Simulation summary

formula & space group & case & functional & result & measured \\
\hline
CsCr$_{3}$O$_{8}$ & P-3m1, trigonal & - & PBE+U & crystallographic density D$_{x}$ 3.19 g/cm3 & - \\
MnIrGe & Pnma & - & r²SCAN & crystallographic density D$_{x}$ 11.64 g/cm3; energy relative to the most stable decomposition products 7 meV atom⁻¹; E$_{coh}$ 5.16 eV atom⁻¹; total density of states (TDOS) at E$_{F}$ 0.22 per eV per atom & - \\
LN-type ZnSnO$_{3}$ & - & - & r²SCAN & crystallographic density D$_{x}$ 6.86 g/cm3; energy relative to the most stable decomposition products 32 meV atom⁻¹; E$_{coh}$ 4.39 eV atom⁻¹ & - \\
Rb$_{2}$AgAuI$_{6}$ & I4/mmm, tetragonal & - & r2SCAN+rVV10 & crystallographic density D$_{x}$ 5.18 g/cm3; energy relative to the most stable decomposition products 15 meV atom⁻¹; E$_{coh}$ 2.51 eV atom⁻¹ & - \\
CsLi$_{2}$In$_{2}$Sn$_{2}$ & R-3m, rhombohedral & - & r²SCAN & crystallographic density D$_{x}$ 4.89 g/cm3; energy relative to the most stable decomposition products -21 meV atom⁻¹; E$_{coh}$ 2.54 eV atom⁻¹; total density of states (TDOS) at E$_{F}$ 0.26 per eV per atom & - \\
Ca$_{2}$Be$_{2}$ZrN$_{4}$ & R-3m, rhombohedral & - & r²SCAN & crystallographic density D$_{x}$ 4.08 g/cm3; energy relative to the most stable decomposition products 83 meV atom⁻¹; E$_{coh}$ 5.48 eV atom⁻¹ & - \\
BaMo$_{6}$S$_{8}$ Chevrel phase & - & - & GGA-PBEsol & crystallographic density D$_{x}$ 5.71 g/cm3; total density of states (TDOS) at E$_{F}$ 0.65 per eV per atom & - \\
defect chalcopyrite HgIn$_{2}$Se$_{4}$ & - & - & r2SCAN+rVV10 & crystallographic density D$_{x}$ 6.20 g/cm3; E$_{coh}$ 2.98 eV atom⁻¹ & density 6.26 g/cm³ (tetragonal) \\
Cs$_{2}$KNiF$_{6}$ & Fm-3m, cubic & - & r2SCAN+U & crystallographic density D$_{x}$ 4.40 g/cm3 & - \\
Rh4Ir & P-3m1 & - & r²SCAN & crystallographic density D$_{x}$ 14.49 g/cm3; E$_{coh}$ 5.77 eV atom⁻¹; total density of states (TDOS) at E$_{F}$ 1.28 per eV per atom & - \\
MnCO3 & R3 & - & r2SCAN+U & crystallographic density D$_{x}$ 3.65 g/cm3; energy relative to the most stable decomposition products 23 meV atom⁻¹ & MnCO3 (rhodochrosite, R-3c): density 3.7 g/cm³ (at STP) \\
IrOsO4 & Pmmm & - & r²SCAN & crystallographic density D$_{x}$ 11.62 g/cm3; energy relative to the most stable decomposition products 20 meV atom⁻¹; E$_{coh}$ 5.45 eV atom⁻¹; total density of states (TDOS) at E$_{F}$ 0.39 per eV per atom & - \\
Re$_{5}$Os$_{3}$Pd$_{4}$ & P3m1, trigonal & no spin & r²SCAN & crystallographic density D$_{x}$ 18.33 g/cm3; E$_{coh}$ 6.57 eV atom⁻¹; total density of states (TDOS) at E$_{F}$ 0.83 per eV per atom & - \\
Bi$_{2}$O$_{3}$ & Pnma, orthorhombic & - & r2SCAN+rVV10 & crystallographic density D$_{x}$ 9.68 g/cm3; energy relative to the most stable decomposition products 45 meV atom⁻¹; E$_{coh}$ 4.03 eV atom⁻¹ & Bi2O3 (monoclinic, P21/c): cohesive energy 3.573 eV per atom (0 K); Bi2O3 (α (bismite), P21/c): density 9.371 g/cm³ (X-ray) \\
MnFeTeO$_{6}$ & Pc, monoclinic & - & r2SCAN+U & crystallographic density D$_{x}$ 5.71 g/cm3 & - \\
TlVO$_{3}$ & Cm, monoclinic & - & r²SCAN & crystallographic density D$_{x}$ 6.21 g/cm3; energy relative to the most stable decomposition products 43 meV atom⁻¹; E$_{coh}$ 5.12 eV atom⁻¹ & TlVO3 (Pbcm): density 6.09 g/cm³ (290 K) \\